Computed values

Sr2RuFeO6 in C2/m (+1% uniaxial strain along [100], other dimensions held) was studied in HSE06, where its average nearest-neighbor distance equals 2.073 Å, its shortest bond length from O to its first coordination sphere equals 1.940 Å and its longest O–X distance (X = first-shell neighbor) equals 2.013 Å.
Within r2SCAN+rVV10, monoclinic ZrMo2SnTe8 in #10 (at a pressure of 4 GPa) is found to have a lattice parameter a of 6.637 Å, a cell length b of 3.708 Å, a unit cell dimension c of 12.73 Å, a ρ of 7.543 g/cm^3, an average nearest-neighbor distance of 2.796 Å and an average distance from the Te site to its 3 nearest neighbors of 2.811 Å.
Within r2SCAN, Hf3ZrO8 in P-42m is found to have a static dielectric constant ε0 of 93.8.
cubic TaRhNi4 in #216 was studied in PBEsol, where its lowest zone-centre optic mode frequency (negative when imaginary) equals 114.6 cm⁻¹.
Within EAM (force field), trigonal TiTa3Co7Cu in #156 is found to have a V/N of 13.1 A^3/atom.
trigonal Ti3NO2 in #164 was studied in RPA@r2SCAN, where its heat of formation equals -2.29 eV atom⁻¹.
monoclinic Sn2Si4GeC in #6 (+2.25% [001]/[010] shear strain) was studied in HSE06, where its computed electronic band gap equals 0.00 eV.
trigonal Mg2PbCl6 in #162 was studied in LDA, where its compression modulus equals 44 GPa.
C24H22N2O4 in P-1 was studied in HSE06+D3(BJ), where its computed minimum direct band gap equals 2.759 eV and its hole conductivity effective mass (directional harmonic mean) equals 2.815 m0.
monoclinic V9MoW in #8 (at a pressure of 1.5 GPa) was studied in PBEsol, where its average DOS within approximately ±0.4 eV of the Fermi level equals 1.339 states/eV per atom.
tetragonal Y4AlBi5 in #87 (same cell size and shape as Y4AlSb5) was studied in HSE06, where its average DOS within approximately ±0.2 eV of the Fermi level equals 0.255 states/eV per atom.
Within PBEsol+U, tetragonal Li2BaCrO4 in #121 (ferromagnetic alignment) is found to have a magnetization M of 0.25 μ_B/atom.
HfZrCdC in Amm2 (+3.38% shear strain between [100] and [010]) was studied in PBEsol, where its average DOS within approximately ±0.2 eV of the Fermi level equals 0.378 states/eV per atom, its energy difference ΔE with respect to the unstrained lattice equals 5.778 meV/atom and its σ_shear equals 3.269 GPa.
Within HSE06, hexagonal MgCdZnSe3 in #186 is found to have an electron effective mass of 0.14 m0.
monoclinic C6H10S2 in #14 (-0.75% biaxial strain parallel to (001)) was studied in HSE06+D3, where its lattice parameter a equals 5.216 Å, its cell length b equals 13.74 Å, its unit cell dimension c equals 11.54 Å, its ρ equals 1.259 g/cm^3, its average nearest-neighbor distance equals 1.169 Å and its shortest bond length from C to its first coordination sphere equals 1.082 Å.
Within HSE06, monoclinic Pb5SnS6 in #12 is found to have a computed electronic band gap of 0.62 eV.
monoclinic GaAl3BN5 in #8 was studied in SCAN, where its computed electronic band gap equals 3.60 eV.
Within HSE06, IrIn4 in Im-3m is found to have a lowest zone-centre optic mode frequency (negative when imaginary) of -28.62 cm⁻¹.
Within vdW-DF-C09, tetragonal Nb4Ru2NiAl9 in #99 (remark: doubtful: it includes the strain energy of another functional's geometry) is found to have a heat of formation of -0.28 eV atom⁻¹.
orthorhombic RbAuSe in #63 (-2% biaxial strain parallel to (001)) was studied in PBEsol, where its static dielectric constant ε0 equals 9.7.
monoclinic C7F5N in #7 was studied in HSE06+BSE, where its exciton binding energy (lowest direct state) equals 2.241 eV, its first bright exciton energy EX equals 3.210 eV and its refractive index at 589 nm including excitonic effects equals 1.776.
monoclinic BiSbTe2O7 in #12 was studied in HSE06, where its V/N equals 17.4 A^3/atom.
Within MACE-MPA-0 (machine-learned potential), orthorhombic MnCo3Pd in #44 is found to have a V/N of 12.3 A^3/atom.
Sc5SbBi4 in Immm was studied in PBEsol, where its heat of formation equals -0.78 eV atom⁻¹.
Within rSCAN, orthorhombic ordered MgS0.25Se0.5Te0.25 in #25 (at a pressure of 2 GPa) is found to have a computed electronic band gap of 2.59 eV.
Within PBEsol, monoclinic KIn2GaI4 in #10 is found to have a shear modulus (VRH average) of 7.25 GPa, an E_Hill of 19.07 GPa, a Poisson's ratio (Voigt–Reuss–Hill average) of 0.316, a longitudinal acoustic velocity (polycrystalline average) of 2.440 km s⁻¹ and a polycrystalline transverse sound velocity of 1.266 km s⁻¹.
Ti3Sn in Cmcm (at 4 GPa) was studied in optB86b-vdW, where its average DOS within approximately ±0.2 eV of the Fermi level equals 0.936 states/eV per atom.
Within LDA, orthorhombic ordered In0.875Al0.125P in #38 is found to have an electron effective mass of 0.05 m0.
trigonal PdAuSb2 in #164 (at a pressure of 2 GPa) was studied in OFR2, where its computed electronic band gap equals 0.00 eV.
monoclinic Y3Sc3C2 in #12 (C2/m atomic arrangement with 50% mixed pairs) was studied in r2SCAN, where its ρ equals 3.877 g/cm^3, its average nearest-neighbor distance equals 2.350 Å, its lattice parameter a equals 5.955 Å, its cell length b equals 10.91 Å, its unit cell dimension c equals 5.902 Å and its angle between the a and c axes of the conventional cell equals 108.0 degrees.
Within PBEsol, trigonal La2Al3LuO9 in #156 is found to have a heat of formation of -2.83 eV atom⁻¹.
Within HSE06, trigonal RaMgPH in #156 is found to have a computed electronic band gap of 2.68 eV.